Task: estimate the PBEsol result for ScInO₃ (R3̄, no. 148) ((0001) in-plane biaxial strain of +1%).
Answer: strain normal to the (0001) plane -0.802 %

Q: What does PBEsol give for BaGaBO₃H₂ (P6₃/m, no. 176) (at the lattice parameters of BaGaBO₃F₂)?
A: The hole mass (harmonic mean over directions) is 1.614 m_e.